DFT results

amorphous InGaZnO4 generated with a cooling rate of 3 K/ps, 24 Ga atoms, defect-free, melt-quenched sample 8 / LAK on r2SCAN geometries (remark: such values missed their lab check; a learned potential made the glass) / mean absolute ⁷¹Ga quadrupolar coupling constant C_Q over all sites 14.6 MHz / magnitude of the ⁷¹Ga quadrupole coupling constant C_Q averaged over the 16 atoms with 4 O nearest neighbors 15.7 MHz / magnitude of the ⁷¹Ga quadrupole coupling constant C_Q averaged over the 7 atoms with 5 O nearest neighbors 12.5 MHz
amorphous 1:1:2 indium-gallium-zinc oxide, 18 Ga atoms, defect-free, melt-quenched sample 1 / r2SCAN meta-GGA (remark: such values missed their lab check; a learned potential made the glass) / mean absolute ⁷¹Ga quadrupolar coupling constant C_Q over all sites 16.6 MHz / magnitude of the ⁷¹Ga quadrupole coupling constant C_Q averaged over the 15 atoms with 4 O nearest neighbors 16.3 MHz / magnitude of the ⁷¹Ga quadrupole coupling constant C_Q averaged over the 3 atoms with 5 O nearest neighbors 17.6 MHz
amorphous 4:2:3 indium-gallium-zinc oxide, 16 Ga atoms, defect-free, melt-quenched sample 4 / HSE06 on r2SCAN geometries (remark: such values missed their lab check; a learned potential made the glass) / mean absolute ⁷¹Ga quadrupolar coupling constant C_Q over all sites 18.3 MHz / magnitude of the ⁷¹Ga quadrupole coupling constant C_Q averaged over the 11 atoms with 4 O nearest neighbors 20.7 MHz / magnitude of the ⁷¹Ga quadrupole coupling constant C_Q averaged over the 5 atoms with 5 O nearest neighbors 13.1 MHz
amorphous Ga2O3, 72 Ga atoms, defect-free, melt-quenched sample 1 / r2SCAN with semicore states (remark: such values missed their lab check; a learned potential made the glass) / mean absolute ⁷¹Ga quadrupolar coupling constant C_Q over all sites 17.5 MHz / magnitude of the ⁷¹Ga quadrupole coupling constant C_Q averaged over the 33 atoms with 4 O nearest neighbors 18.4 MHz / magnitude of the ⁷¹Ga quadrupole coupling constant C_Q averaged over the 34 atoms with 5 O nearest neighbors 16.9 MHz / magnitude of the ⁷¹Ga quadrupole coupling constant C_Q averaged over the 5 atoms with 6 O nearest neighbors 15.2 MHz
amorphous In-Ga oxide (In:Ga = 2:1), 24 Ga atoms, defect-free, quenched sample 2 / r2SCAN with semicore states (remark: such values missed their lab check; a learned potential made the glass) / mean absolute ⁷¹Ga quadrupolar coupling constant C_Q over all sites 17.4 MHz / magnitude of the ⁷¹Ga quadrupole coupling constant C_Q averaged over the 10 atoms with 4 O nearest neighbors 19.9 MHz / magnitude of the ⁷¹Ga quadrupole coupling constant C_Q averaged over the 10 atoms with 5 O nearest neighbors 14.7 MHz / magnitude of the ⁷¹Ga quadrupole coupling constant C_Q averaged over the 4 atoms with 6 O nearest neighbors 18.0 MHz
amorphous In-Ga-Zn oxide (In:Ga:Zn = 2:1:3), 12 Ga atoms, defect-free, quenched sample 2 / LAK on r2SCAN geometries (remark: such values missed their lab check; a learned potential made the glass) / mean absolute ⁷¹Ga quadrupolar coupling constant C_Q over all sites 13.8 MHz / magnitude of the ⁷¹Ga quadrupole coupling constant C_Q averaged over the 9 atoms with 4 O nearest neighbors 12.3 MHz / magnitude of the ⁷¹Ga quadrupole coupling constant C_Q averaged over the 3 atoms with 5 O nearest neighbors 18.2 MHz
amorphous 4:1:1 indium-gallium-zinc oxide, 12 Ga atoms, defect-free, melt-quenched sample 4 / HSE06 on r2SCAN geometries (remark: such values missed their lab check; a learned potential made the glass) / mean absolute ⁷¹Ga quadrupolar coupling constant C_Q over all sites 16.5 MHz / magnitude of the ⁷¹Ga quadrupole coupling constant C_Q averaged over the 3 atoms with 4 O nearest neighbors 24.7 MHz / magnitude of the ⁷¹Ga quadrupole coupling constant C_Q averaged over the 6 atoms with 5 O nearest neighbors 12.5 MHz / magnitude of the ⁷¹Ga quadrupole coupling constant C_Q averaged over the 3 atoms with 6 O nearest neighbors 16.2 MHz
amorphous gallium zinc oxide with an atomic Ga:Zn ratio of 1:1, 36 Ga atoms, defect-free, melt-quenched sample 2 / r2SCAN meta-GGA (remark: such values missed their lab check; a learned potential made the glass) / mean absolute ⁷¹Ga quadrupolar coupling constant C_Q over all sites 16.8 MHz / magnitude of the ⁷¹Ga quadrupole coupling constant C_Q averaged over the 27 atoms with 4 O nearest neighbors 16.0 MHz / magnitude of the ⁷¹Ga quadrupole coupling constant C_Q averaged over the 9 atoms with 5 O nearest neighbors 19.4 MHz
amorphous 3:1:2 indium-gallium-zinc oxide, 12 Ga atoms, defect-free, melt-quenched sample 4 / LAK on r2SCAN geometries (remark: such values missed their lab check; a learned potential made the glass) / mean absolute ⁷¹Ga quadrupolar coupling constant C_Q over all sites 16.4 MHz / magnitude of the ⁷¹Ga quadrupole coupling constant C_Q averaged over the 9 atoms with 4 O nearest neighbors 15.5 MHz / magnitude of the ⁷¹Ga quadrupole coupling constant C_Q averaged over the 3 atoms with 5 O nearest neighbors 19.4 MHz
amorphous 2:1:1 indium-gallium-zinc oxide, 18 Ga atoms, defect-free, melt-quenched sample 7 / HSE06 on r2SCAN geometries (remark: such values missed their lab check; a learned potential made the glass) / mean absolute ⁷¹Ga quadrupolar coupling constant C_Q over all sites 17.8 MHz / magnitude of the ⁷¹Ga quadrupole coupling constant C_Q averaged over the 15 atoms with 4 O nearest neighbors 18.3 MHz / magnitude of the ⁷¹Ga quadrupole coupling constant C_Q averaged over the 3 atoms with 5 O nearest neighbors 15.4 MHz
amorphous 2:1:2 indium-gallium-zinc oxide, 14 Ga atoms, defect-free, melt-quenched sample 2 / HSE06 on r2SCAN geometries (remark: such values missed their lab check; a learned potential made the glass) / mean absolute ⁷¹Ga quadrupolar coupling constant C_Q over all sites 17.9 MHz / magnitude of the ⁷¹Ga quadrupole coupling constant C_Q averaged over the 7 atoms with 4 O nearest neighbors 16.2 MHz / magnitude of the ⁷¹Ga quadrupole coupling constant C_Q averaged over the 7 atoms with 5 O nearest neighbors 19.6 MHz
amorphous gallium zinc oxide with an atomic Ga:Zn ratio of 1:2, 24 Ga atoms, defect-free, melt-quenched sample 2 / HSE06 on r2SCAN geometries (remark: such values missed their lab check; a learned potential made the glass) / mean absolute ⁷¹Ga quadrupolar coupling constant C_Q over all sites 17.5 MHz / magnitude of the ⁷¹Ga quadrupole coupling constant C_Q averaged over the 22 atoms with 4 O nearest neighbors 17.3 MHz
amorphous gallium zinc oxide with an atomic Ga:Zn ratio of 2:1, 48 Ga atoms, defect-free, melt-quenched sample 2 / r2SCAN meta-GGA (remark: such values missed their lab check; a learned potential made the glass) / mean absolute ⁷¹Ga quadrupolar coupling constant C_Q over all sites 16.8 MHz / magnitude of the ⁷¹Ga quadrupole coupling constant C_Q averaged over the 37 atoms with 4 O nearest neighbors 17.8 MHz / magnitude of the ⁷¹Ga quadrupole coupling constant C_Q averaged over the 10 atoms with 5 O nearest neighbors 12.9 MHz
amorphous 1:2:1 indium-gallium-zinc oxide, 36 Ga atoms, defect-free, melt-quenched sample 1 / LAK on r2SCAN geometries (remark: such values missed their lab check; a learned potential made the glass) / mean absolute ⁷¹Ga quadrupolar coupling constant C_Q over all sites 17.1 MHz / magnitude of the ⁷¹Ga quadrupole coupling constant C_Q averaged over the 18 atoms with 4 O nearest neighbors 18.9 MHz / magnitude of the ⁷¹Ga quadrupole coupling constant C_Q averaged over the 17 atoms with 5 O nearest neighbors 15.1 MHz
amorphous 2:3:1 indium-gallium-zinc oxide, 36 Ga atoms, defect-free, melt-quenched sample 2 / r2SCAN meta-GGA (remark: such values missed their lab check; a learned potential made the glass) / mean absolute ⁷¹Ga quadrupolar coupling constant C_Q over all sites 16.2 MHz / magnitude of the ⁷¹Ga quadrupole coupling constant C_Q averaged over the 23 atoms with 4 O nearest neighbors 17.0 MHz / magnitude of the ⁷¹Ga quadrupole coupling constant C_Q averaged over the 12 atoms with 5 O nearest neighbors 15.2 MHz
amorphous 10:1:1 indium-gallium-zinc oxide, 6 Ga atoms, defect-free, melt-quenched sample 4 / LAK on r2SCAN geometries (remark: such values missed their lab check; a learned potential made the glass) / mean absolute ⁷¹Ga quadrupolar coupling constant C_Q over all sites 12.8 MHz / magnitude of the ⁷¹Ga quadrupole coupling constant C_Q averaged over the 5 atoms with 4 O nearest neighbors 13.0 MHz
amorphous 2:2:1 indium-gallium-zinc oxide, 28 Ga atoms, defect-free, melt-quenched sample 2 / HSE06 on r2SCAN geometries (remark: such values missed their lab check; a learned potential made the glass) / mean absolute ⁷¹Ga quadrupolar coupling constant C_Q over all sites 16.4 MHz / magnitude of the ⁷¹Ga quadrupole coupling constant C_Q averaged over the 21 atoms with 4 O nearest neighbors 17.3 MHz / magnitude of the ⁷¹Ga quadrupole coupling constant C_Q averaged over the 7 atoms with 5 O nearest neighbors 13.6 MHz
amorphous In-Ga-Zn oxide (In:Ga:Zn = 1:3:2), 36 Ga atoms, defect-free, quenched sample 3 / r2SCAN meta-GGA (remark: such values missed their lab check; a learned potential made the glass) / mean absolute ⁷¹Ga quadrupolar coupling constant C_Q over all sites 17.9 MHz / magnitude of the ⁷¹Ga quadrupole coupling constant C_Q averaged over the 22 atoms with 4 O nearest neighbors 18.8 MHz / magnitude of the ⁷¹Ga quadrupole coupling constant C_Q averaged over the 14 atoms with 5 O nearest neighbors 16.7 MHz
amorphous 3:1:1 indium-gallium-zinc oxide, 14 Ga atoms, defect-free, melt-quenched sample 3 / r2SCAN meta-GGA (remark: such values missed their lab check; a learned potential made the glass) / mean absolute ⁷¹Ga quadrupolar coupling constant C_Q over all sites 16.8 MHz / magnitude of the ⁷¹Ga quadrupole coupling constant C_Q averaged over the 12 atoms with 4 O nearest neighbors 17.3 MHz
amorphous 5:1:6 indium-gallium-zinc oxide, 6 Ga atoms, defect-free, melt-quenched sample 3 / HSE06 on r2SCAN geometries (remark: such values missed their lab check; a learned potential made the glass) / mean absolute ⁷¹Ga quadrupolar coupling constant C_Q over all sites 18.3 MHz / magnitude of the ⁷¹Ga quadrupole coupling constant C_Q averaged over the 5 atoms with 4 O nearest neighbors 19.3 MHz